Computed values

| Formula | Space group | System | Functional | Remark | Theoretical energy band gap [eV] |
|---|---|---|---|---|---|
| AgCu4Al2 | - | (100) film, about 8 Å thick (on the ordered crystal's own axes), with Rh for the outermost Ag | HISS | - | 0.00 |
| CrPd4 | I4/m | (110) surface, 12.9 Å film | r²SCAN | not the ground state | 0.00 |